With r2SCAN, we obtain for substitutional Zn replacing the dangling-bond Al of the N3 back-bonded site near a Si3N4–polar Al0.25Ga0.75N interface (0.7 Å into the Al0.25Ga0.75N from interface 1, the metal face, (0001), of Al0.25Ga0.75N against Si3N4) (remark: one site in one model; not checked against measurements) a passivation reaction energy (negative if exothermic) exchanging atoms with hcp Zn and fcc Al (Fermi level at mid-gap of Al0.25Ga0.75N) of 1.84 eV.